Calculated properties

1. copper tin sulfide (Cu<sub>8</sub>SnS<sub>8</sub>) (P-4m2), 119Sn Mössbauer spectrum: DFT (r2SCAN) δ<sub>IS</sub> (Sn, rel. to CaSnO<sub>3</sub> or SnO<sub>2</sub>) 1.65 mm/s, quadrupole splitting ΔE<sub>Q</sub> of Sn 0.03 mm/s
2. Y-Cu-Ga-Sn compound Y<sub>3</sub>CuGa<sub>3</sub>Sn<sub>2</sub> (P-62m), 119Sn Mössbauer spectrum: DFT (r2SCAN) δ<sub>IS</sub> (Sn, rel. to CaSnO<sub>3</sub> or SnO<sub>2</sub>) 1.88 mm/s, quadrupole splitting ΔE<sub>Q</sub> of Sn 1.40 mm/s, EFG tensor eigenvalue V<sub>zz</sub> for Sn -16.9 ×10²¹ V/m², η of the EFG at Sn 0.00
3. Ba-Pd-In-Sn compound Ba<sub>2</sub>Pd<sub>4</sub>InSn (P-3m1), 119Sn Mössbauer spectrum: DFT (r2SCAN) δ<sub>IS</sub> (Sn, rel. to CaSnO<sub>3</sub> or SnO<sub>2</sub>) 1.66 mm/s, quadrupole splitting ΔE<sub>Q</sub> of Sn -1.22 mm/s, EFG tensor eigenvalue V<sub>zz</sub> for Sn 14.7 ×10²¹ V/m², η of the EFG at Sn 0.00
4. Zr-V-Sn compound Zr<sub>8</sub>VSn<sub>2</sub> (Immm), 119Sn Mössbauer spectrum: DFT (r2SCAN) δ<sub>IS</sub> (Sn, rel. to CaSnO<sub>3</sub> or SnO<sub>2</sub>) 1.54 mm/s, quadrupole splitting ΔE<sub>Q</sub> of Sn -0.42 mm/s, EFG tensor eigenvalue V<sub>zz</sub> for Sn 4.77 ×10²¹ V/m², η of the EFG at Sn 0.59
5. Pd8Cu2Sn (C2/m), 119Sn Mössbauer spectrum: DFT (r2SCAN) δ<sub>IS</sub> (Sn, rel. to CaSnO<sub>3</sub> or SnO<sub>2</sub>) 1.43 mm/s, quadrupole splitting ΔE<sub>Q</sub> of Sn -0.36 mm/s, EFG tensor eigenvalue V<sub>zz</sub> for Sn 4.06 ×10²¹ V/m², η of the EFG at Sn 0.72
6. BaSnSiS4 (P21/m), 119Sn Mössbauer spectrum: r2SCAN+rVV10 δ<sub>IS</sub> (Sn, rel. to CaSnO<sub>3</sub> or SnO<sub>2</sub>) 3.74 mm/s, quadrupole splitting ΔE<sub>Q</sub> of Sn -1.07 mm/s, EFG tensor eigenvalue V<sub>zz</sub> for Sn 11.6 ×10²¹ V/m², η of the EFG at Sn 0.82
7. barium tin oxide (Ba<sub>3</sub>Sn<sub>2</sub>O<sub>7</sub>) (I4/mmm), 119Sn Mössbauer spectrum: DFT (r2SCAN) δ<sub>IS</sub> (Sn, rel. to CaSnO<sub>3</sub> or SnO<sub>2</sub>) 0.12 mm/s, quadrupole splitting ΔE<sub>Q</sub> of Sn 0.43 mm/s, EFG tensor eigenvalue V<sub>zz</sub> for Sn -5.18 ×10²¹ V/m², η of the EFG at Sn 0.00
8. cadmium tin bromide (Cd<sub>2</sub>SnBr<sub>6</sub>) (C2/m), 119Sn Mössbauer spectrum: r2SCAN+rVV10 δ<sub>IS</sub> (Sn, rel. to CaSnO<sub>3</sub> or SnO<sub>2</sub>) 4.27 mm/s, quadrupole splitting ΔE<sub>Q</sub> of Sn -0.22 mm/s, EFG tensor eigenvalue V<sub>zz</sub> for Sn 2.51 ×10²¹ V/m², η of the EFG at Sn 0.61
9. U2Pd2Sn (P4/mbm), 119Sn Mössbauer spectrum: DFT (r2SCAN) δ<sub>IS</sub> (Sn, rel. to CaSnO<sub>3</sub> or SnO<sub>2</sub>) 1.89 mm/s, η of the EFG at Sn 0.00
10. thallium magnesium tin oxide (Tl<sub>2</sub>MgSnO<sub>6</sub>) (R3), 119Sn Mössbauer spectrum: DFT (r2SCAN) δ<sub>IS</sub> (Sn, rel. to CaSnO<sub>3</sub> or SnO<sub>2</sub>) 0.18 mm/s, quadrupole splitting ΔE<sub>Q</sub> of Sn -0.09 mm/s, EFG tensor eigenvalue V<sub>zz</sub> for Sn 1.09 ×10²¹ V/m², η of the EFG at Sn 0.00
11. barium lead tin chloride (BaPbSnCl<sub>6</sub>) (P4<sub>2</sub>nm), 119Sn Mössbauer spectrum: r2SCAN+rVV10 δ<sub>IS</sub> (Sn, rel. to CaSnO<sub>3</sub> or SnO<sub>2</sub>) 4.37 mm/s, quadrupole splitting ΔE<sub>Q</sub> of Sn 0.20 mm/s, EFG tensor eigenvalue V<sub>zz</sub> for Sn -2.10 ×10²¹ V/m², η of the EFG at Sn 0.94
12. Ba-Sn compound BaSn<sub>2</sub> (Fd-3m), 119Sn Mössbauer spectrum: DFT (r2SCAN) δ<sub>IS</sub> (Sn, rel. to CaSnO<sub>3</sub> or SnO<sub>2</sub>) 2.43 mm/s, quadrupole splitting ΔE<sub>Q</sub> of Sn -1.15 mm/s, EFG tensor eigenvalue V<sub>zz</sub> for Sn 13.8 ×10²¹ V/m², η of the EFG at Sn 0.00
13. actinium aluminum tin oxide (Ac<sub>3</sub>Al<sub>5</sub>SnO<sub>14</sub>) (P321), 119Sn Mössbauer spectrum: DFT (r2SCAN) δ<sub>IS</sub> (Sn, rel. to CaSnO<sub>3</sub> or SnO<sub>2</sub>) 0.05 mm/s, quadrupole splitting ΔE<sub>Q</sub> of Sn 0.30 mm/s, EFG tensor eigenvalue V<sub>zz</sub> for Sn -3.60 ×10²¹ V/m², η of the EFG at Sn 0.00
14. potassium copper tin chloride (KCuSnCl<sub>6</sub>) (P-31c), 119Sn Mössbauer spectrum: r2SCAN+rVV10 δ<sub>IS</sub> (Sn, rel. to CaSnO<sub>3</sub> or SnO<sub>2</sub>) 0.88 mm/s, quadrupole splitting ΔE<sub>Q</sub> of Sn -0.01 mm/s, EFG tensor eigenvalue V<sub>zz</sub> for Sn 0.134 ×10²¹ V/m², η of the EFG at Sn 0.00
15. La6Sn2TeSe3 (C2/m), 119Sn Mössbauer spectrum: r2SCAN+rVV10 δ<sub>IS</sub> (Sn, rel. to CaSnO<sub>3</sub> or SnO<sub>2</sub>) 1.99 mm/s, quadrupole splitting ΔE<sub>Q</sub> of Sn 0.05 mm/s
16. Au-In-Sn compound Au<sub>2</sub>InSn (Pm), 119Sn Mössbauer spectrum: DFT (r2SCAN) δ<sub>IS</sub> (Sn, rel. to CaSnO<sub>3</sub> or SnO<sub>2</sub>) 2.41 mm/s, quadrupole splitting ΔE<sub>Q</sub> of Sn 0.37 mm/s, EFG tensor eigenvalue V<sub>zz</sub> for Sn -4.32 ×10²¹ V/m², η of the EFG at Sn 0.43
17. Mg-Pd-Sn compound MgPd<sub>4</sub>Sn (C2/m), 119Sn Mössbauer spectrum: DFT (r2SCAN) δ<sub>IS</sub> (Sn, rel. to CaSnO<sub>3</sub> or SnO<sub>2</sub>) 1.53 mm/s, quadrupole splitting ΔE<sub>Q</sub> of Sn 0.15 mm/s, EFG tensor eigenvalue V<sub>zz</sub> for Sn -1.54 ×10²¹ V/m², η of the EFG at Sn 0.97
18. hafnium tin selenide (Hf<sub>5</sub>Sn<sub>3</sub>Se) (P6<sub>3</sub>/mcm), 119Sn Mössbauer spectrum: DFT (r2SCAN) δ<sub>IS</sub> (Sn, rel. to CaSnO<sub>3</sub> or SnO<sub>2</sub>) 1.61 mm/s, quadrupole splitting ΔE<sub>Q</sub> of Sn -0.93 mm/s, EFG tensor eigenvalue V<sub>zz</sub> for Sn 11.0 ×10²¹ V/m², η of the EFG at Sn 0.29
19. alpha-HC(NH<sub>2</sub>)<sub>2</sub>SnI<sub>3</sub> (Amm2), 119Sn Mössbauer spectrum: DFT (r2SCAN) δ<sub>IS</sub> (Sn, rel. to CaSnO<sub>3</sub> or SnO<sub>2</sub>) 3.81 mm/s, quadrupole splitting ΔE<sub>Q</sub> of Sn -0.31 mm/s, EFG tensor eigenvalue V<sub>zz</sub> for Sn 3.63 ×10²¹ V/m², η of the EFG at Sn 0.35
20. La2Au3Ga4Sn (P-4m2), 119Sn Mössbauer spectrum: DFT (r2SCAN) δ<sub>IS</sub> (Sn, rel. to CaSnO<sub>3</sub> or SnO<sub>2</sub>) 1.99 mm/s, quadrupole splitting ΔE<sub>Q</sub> of Sn 1.29 mm/s, EFG tensor eigenvalue V<sub>zz</sub> for Sn -15.6 ×10²¹ V/m², η of the EFG at Sn 0.00
21. barium tin telluride (Ba<sub>4</sub>SnTe<sub>5</sub>) (I4/mmm), 119Sn Mössbauer spectrum: r2SCAN+rVV10 δ<sub>IS</sub> (Sn, rel. to CaSnO<sub>3</sub> or SnO<sub>2</sub>) 3.73 mm/s, quadrupole splitting ΔE<sub>Q</sub> of Sn 0.29 mm/s, EFG tensor eigenvalue V<sub>zz</sub> for Sn -3.54 ×10²¹ V/m², η of the EFG at Sn 0.00
22. ordered NaSn<sub>0.5</sub>Ge<sub>0.5</sub>Br<sub>3</sub> (R3), 119Sn Mössbauer spectrum: r2SCAN+rVV10 δ<sub>IS</sub> (Sn, rel. to CaSnO<sub>3</sub> or SnO<sub>2</sub>) 3.92 mm/s, quadrupole splitting ΔE<sub>Q</sub> of Sn 0.59 mm/s, EFG tensor eigenvalue V<sub>zz</sub> for Sn -7.07 ×10²¹ V/m², η of the EFG at Sn 0.00
23. Ca-Ru-Sn compound CaRuSn (P4/nmm), 119Sn Mössbauer spectrum: DFT (r2SCAN) δ<sub>IS</sub> (Sn, rel. to CaSnO<sub>3</sub> or SnO<sub>2</sub>) 1.69 mm/s, quadrupole splitting ΔE<sub>Q</sub> of Sn -0.09 mm/s, EFG tensor eigenvalue V<sub>zz</sub> for Sn 1.12 ×10²¹ V/m², η of the EFG at Sn 0.00
24. Cs<sub>2</sub>SnGe<sub>3</sub>O<sub>9</sub> (P6<sub>3</sub>/m), 119Sn Mössbauer spectrum: DFT (r2SCAN) δ<sub>IS</sub> (Sn, rel. to CaSnO<sub>3</sub> or SnO<sub>2</sub>) -0.14 mm/s, quadrupole splitting ΔE<sub>Q</sub> of Sn 0.21 mm/s, EFG tensor eigenvalue V<sub>zz</sub> for Sn -2.48 ×10²¹ V/m², η of the EFG at Sn 0.00